| formula | case | theory | remark | coverage-induced shift of the transition-state energy from its clean-surface value, both relative to the gas phase [eV] |
|---|---|---|---|---|
| the reaction AlH3(N(CH3)3)* → AlH2(N(CH3)3)* + H* on Al-terminated RuAl(100) precovered with 2.5 (EtCp) per nm² | 1.61 nm² cell | rev-vdW-DF2 | this method missed its lab check on clean surfaces' barriers; the layer rearranges into a higher form than its reference, and a lower one may exist; the search may have missed a lower arrangement of the layer; the clean surface's cell may differ in width | 1.07 |
| reaction Ni(CH2CHCH2)(Cp)* → Ni(Cp)* + CH2CHCH2* on Ni/Si-terminated NiSi(111) precovered with 1.7 CH2CHCH2 per nm² | cell cross-section 1.16 nm^2 | r2SCAN+rVV10//rev-vdW-DF2 | the same calculation in rev-vdW-DF2 missed its lab check on clean surfaces' barriers; only an estimate, as no saddle converged; it binds differently on the clean surface | 0.09 |
| transfer of one hydrogen atom from HCOOH* to the surface, leaving HCOO*, on Ru(0001) initially covered with 1.9 Cp rings/nm² | cell cross-section 1.59 nm^2 | RPBE//rev-vdW-DF2 | the clean surface's cell may differ in width | 0.05 |
| reaction chd* → cyclo[CH2CHCHCHCHCH]* + H* on Rh(111) precovered with 1.3 hfac per nm² | 1.57 nm² cell, chd: 1,3-cyclohexadiene, hfac: hexafluoroacetylacetonate | RPBE//rev-vdW-DF2 | the clean surface's cell may differ in width; the clean surface's value is doubtful | -0.05 |